Computed values

Within LDA, Nb2WMoSe8 [Pmm2] (+2.25% uniaxial strain along [100]) is found to have a near-Fermi-level density of states (DOS, window half-width ≈ 0.4 eV) of 0.425 states/eV per atom. Within TPSS, Ag₂NiAu [P4/mmm] (P = 3 GPa) is found to have an atomic volume of 15.1 Å³/atom. LaAl2Si2 [P-3m1] was studied in HSE06 (remark: doubtful: it includes the strain energy of another functional's geometry), where its enthalpy of formation equals -0.48 eV atom⁻¹. Within r²SCAN, MnPd₂Ag [P4/mmm] (P = 16 GPa) is found to have a near-Fermi-level density of states (DOS, window half-width ≈ 0.2 eV) of 0.275 states/eV per atom, an average Fermi velocity of 7.469 10⁵ m/s, a spin polarisation in the vicinity of the Fermi level of 0.34 % and a maximum spin magnetic moment on a single atom of 4.110 μB. Cu₄Hg₂SnGeSe₈ [Amm2] was studied in r²SCAN (remark: doubtful: it includes the strain energy of another functional's geometry), where its enthalpy of formation equals -0.31 eV atom⁻¹. Within SCAN, InBi [P2/m] (ordered P2/m structure with 50% unlike-atom pairs) (remark: doubtful: it includes the strain energy of another functional's geometry) is found to have an enthalpy of formation of 0.03 eV atom⁻¹. Pd₇Ag [Fm-3m] was studied in LDA+SOC, where its B0 equals 215 GPa. Within OFR2, Ir₇Sn [Fm-3m] is found to have an enthalpy of formation of 0.02 eV atom⁻¹. Within r2SCAN+D3(BJ), BaCuBiS3 [P21/m] (+1.5% uniaxial strain along [010]) is found to have a computed Eg of 1.05 eV. Ba4Zr3O10 [I4/mmm] (at 12 GPa) was studied in r²SCAN, where its average electron effective mass equals 0.51 m_e. Within PBEsol, BiMoN₂ [R-3m] is found to have a mass per unit volume of 10.31 g/cm³, a ⟨dNN⟩ of 2.277 Å, a lattice constant a of 3.039 Å, a lattice parameter c of 20.11 Å and a ⟨d⟩ from the Bi site to its 12 NNs of 2.928 Å. 2H-WSe₂ (applied [1-100]–[11-20] shear of +3.38%) was studied in GFN1-xTB (tight binding) (remark: doubtful), where its average electron effective mass equals 0.60 m_e.